DFT results

Task: estimate the PBEsol result for PbCd3S4 in Cm.
Answer: bulk modulus B_0 38 GPa

Task: estimate the PBEsol result for ScZr2Zn3 in #123.
Answer: bulk modulus B_0 105 GPa

Task: estimate the PET-OMat-S (machine-learned potential) result for ZnGa4Al5 in #10.
Answer: bulk modulus B_0 52 GPa

Q: What does PBEsol give for Y2Sc4AsS5 in #1?
A: The bulk modulus B_0 is 102 GPa.

Task: estimate the PBEsol result for RhPt5 in #123.
Answer: bulk modulus B_0 290 GPa

Task: estimate the PET-OMat-S (machine-learned potential) result for IrFe3Ru5 in #44.
Answer: bulk modulus B_0 202 GPa

Q: What does SevenNet-l3i5+D3(BJ) (machine-learned potential) give for BaAl4O7 in #31?
A: The bulk modulus B_0 is 49 GPa.

Task: estimate the PET-MAD-S 1.6 (machine-learned potential) result for LiAgHgSiSe4 in #7.
Answer: bulk modulus B_0 41 GPa